{"formula": "amorphous HfO2 on monolayer WSe2", "case": "O atom (bonded to 2 Hf at 1.98 to 2.00 Å with an angle of 103°; 0.0 Å from the defect's centre; 1.6 Å into the amorphous HfO2 from the interface) at an O dangling bond (backed by two Hf) (charge -1; 1.6 Å into the amorphous HfO2 from the interface) in a stack", "xc": "HSE06 ΔSCF on HSE06+D3(BJ) geometries", "remark": "atoms' shifts narrowly missed their lab check; one small model of the interface", "O 1s chemical shift relative to the same atom in the absence of the defect [eV]": -2.84}
{"formula": "reaction Ni(dmap)* → Ni* + dmap* on Si-terminated NiSi2(111)", "case": "dmap: 1-dimethylamino-2-propoxide", "xc": "harmonic transition-state theory on optB88-vdW//rev-vdW-DF2", "remark": "the same calculation in rev-vdW-DF2 missed its lab check on barriers; no saddle was found on the path", "log10 of the rate constant of the forward reaction in s⁻¹ at 200 °C": 8.7, "log10 of the rate constant of the forward reaction in s⁻¹ at 300 °C": 9.8, "log10 of the rate constant of the forward reaction in s⁻¹ at 400 °C": 10.6, "lg(k_rev/s⁻¹) at 300 °C, site-normalised, unit coverages": 11.4}
{"formula": "RuCpEt(CO)2 adsorbed on amorphous Al2O3 with 7.2 OH per nm²", "case": "coverage 0.90 per nm², intact", "xc": "r2SCAN+rVV10", "remark": "one small patch, and a learned potential made the glass; the surface is metastable, as it has a lower form", "shortest adsorbate–surface O–Al distance [Å]": 2.20, "maximum change in Ru–C bond length upon adsorption [Å]": -0.021, "largest C-C bond length change upon adsorption [Å]": 0.018, "maximum change in C–O bond length upon adsorption [Å]": 0.016}
{"formula": "4H-SiC(0001), with one OH on each top Si atom", "case": "N atom (in C8H26N4Zr; bonded to H, 2 C and Zr; donating an H bond to O; one of 2 alike) of reacted Zr(NMe2)4 (turned into C8H26N4Zr (with H2 from the slab, on O)), coverage 1.02 per nm²", "xc": "r2SCAN ΔSCF on r2SCAN+rVV10 geometries", "remark": "not checked against measurements; an idealized termination; other products may be lower", "N 1s CLS (reference: N coordinated to 2 C and 1 Zr in a free Zr(NMe2)4 molecule) [eV]": 0.98, "initial-state contribution to the N 1s core-level shift relative to N bonded to 2 C and Zr in gas-phase Zr(NMe2)4 [eV]": 1.55, "final-state (screening) part of the N 1s shift (relative to N bonded to 2 C and Zr in gaseous Zr(NMe2)4) [eV]": -0.57}
{"formula": "bare Cu(111)", "case": "(ethylcyclopentadienyl)(pyrrolyl)ruthenium adsorbed, 0.88 nm² cell, gas at 10 Pa", "xc": "transition-state theory on r2SCAN+rVV10", "remark": "a lower, reacted state exists; crowded by its periodic images", "log10 θeq of the intact molecule at 250 °C, neglecting reactions": -0.1}
{"formula": "elementary step SiCl₃I* → SiCl₂I* + Cl* at the Ni/Si-terminated (111) surface of NiSi", "xc": "harmonic transition-state theory on r2SCAN+rVV10//rev-vdW-DF2", "remark": "the same calculation in rev-vdW-DF2 missed its lab check on barriers", "log10 of the rate constant of the forward reaction in s⁻¹ at 200 °C": 4.2, "log10 of the rate constant of the forward reaction in s⁻¹ at 300 °C": 5.8, "log10 of the rate constant of the forward reaction in s⁻¹ at 400 °C": 7.0, "lg(k_rev/s⁻¹) at 300 °C, site-normalised, unit coverages": -9.9, "log10 of the probability of reaction per surface impingement from the gas at 300 °C": -5.9}
{"formula": "bulk Si (Fd-3m) containing Bi_Si defects at a site fraction of 1.56% (7.7×10²⁰ cm⁻³)", "case": "periodic dopants in the neutral charge state, lattice vectors of the r2SCAN-relaxed undoped host, spin-orbit effects omitted", "xc": "TASK on r2SCAN geometries", "remark": "not checked against measurements", "Fermi energy EF above the conduction-band minimum (CBM) [eV]": 0.226}
{"formula": "elementary step AlFI₂* → AlFI* + I* at the Al/Ir-terminated (110) surface of IrAl", "xc": "harmonic transition-state theory on RPBE//rev-vdW-DF2", "log10 of the rate constant of the forward reaction in s⁻¹ at 200 °C": 11.7, "log10 of the rate constant of the forward reaction in s⁻¹ at 300 °C": 11.8, "log10 of the rate constant of the forward reaction in s⁻¹ at 400 °C": 11.9, "lg(k_rev/s⁻¹) at 300 °C, site-normalised, unit coverages": 11.4, "log10 of the probability of reaction per surface impingement from the gas at 300 °C": 0.0}
{"formula": "a single Mn adatom on Ru(0001)", "xc": "transition-state theory on r2SCAN+rVV10", "remark": "this method missed its lab check on barriers; only a scale, as the barrier is under 3 kT", "k_hop per path along the easiest direction (T = 400 °C) [s⁻¹]": 1.6e+11}
{"formula": "the gas-phase reaction PbH2 → PbH + H", "xc": "ωB97M(2)//PBE0-D3(BJ)", "remark": "spin-orbit coupling is treated only roughly", "reaction enthalpy for bond cleavage at 298 K [kJ mol⁻¹]": 208.1}
{"formula": "hydroxylated (101) face of α-cristobalite SiO₂ with 4.9 OH nm⁻² present as single silanols", "case": "band of the O-H stretch of OH bonded to Si (2 modes per cell) at the reacting site before the step O-H* + SiMe2(NMe2)2 → O-SiMe2(NMe2)* + HNMe2, slab model with a cell area of 1.6 nm²", "xc": "rev-vdW-DF2", "average length of the bonds undergoing the stretching vibration [Å]": 0.976}
{"formula": "amorphous oxide with a metal composition of In:Ga:Zn = 2:3:1", "case": "O atom (bonded to 2 In and 2 Ga at 1.89 to 2.40 Å), non-defective cell, melt-quench realization 1", "xc": "HSE06 on r2SCAN geometries", "remark": "such values missed their lab check; a learned potential made the glass", "¹⁷O quadrupolar coupling constant C_Q [MHz]": -3.82}